1. amorphous S28Se52Si20: r2SCAN+D3 (remark: a learned potential made the glass) theoretical band gap Eg excluding band-tail states 2.137 eV
2. amorphous Ge17Sb18Te65: r2SCAN+D3 (remark: a learned potential made the glass) theoretical band gap Eg excluding band-tail states 0.975 eV
3. amorphous Ge15Ga8Te77: hybrid DFT (HSE06) (remark: a learned potential made the glass) theoretical band gap Eg excluding band-tail states 1.198 eV
4. amorphous As28Sb20Se52: hybrid DFT (HSE06) (remark: a learned potential made the glass) theoretical band gap Eg excluding band-tail states 1.915 eV
5. amorphous Ge36Se26.4Si9Te28.6: hybrid DFT (HSE06) (remark: a learned potential made the glass) theoretical band gap Eg excluding band-tail states 1.690 eV
6. amorphous Ge35Sb20Te45: r2SCAN+D3 (remark: a learned potential made the glass) theoretical band gap Eg excluding band-tail states 0.924 eV
7. amorphous As36Ge13Te51: r2SCAN+D3 (remark: a learned potential made the glass) theoretical band gap Eg excluding band-tail states 1.051 eV
8. amorphous As12Ge10Te78: hybrid DFT (HSE06) (remark: a learned potential made the glass) theoretical band gap Eg excluding band-tail states 1.264 eV
9. amorphous Te0.75Sb0.25: hybrid DFT (HSE06) (remark: a learned potential made the glass) theoretical band gap Eg excluding band-tail states 1.089 eV
10. amorphous As36Ge16Se37.4Te10.6: hybrid DFT (HSE06) (remark: a learned potential made the glass) theoretical band gap Eg excluding band-tail states 1.855 eV
11. amorphous As7Ge21Te72: hybrid DFT (HSE06) (remark: a learned potential made the glass) theoretical band gap Eg excluding band-tail states 1.317 eV
12. amorphous As26Si20S54: hybrid DFT (HSE06) (remark: a learned potential made the glass) theoretical band gap Eg excluding band-tail states 2.940 eV